Computed values

alarsite (AlAsO4), electron carriers | HSE06+SOC | thermoelectric power (TEP) at 600 K with doping of 1e+18 per cubic centimetre -491 μV/K | thermoelectric power (TEP) at 600 K with doping of 1e+19 per cubic centimetre -296 μV/K | thermoelectric power (TEP) at 600 K with doping of 1e+20 per cubic centimetre -123 μV/K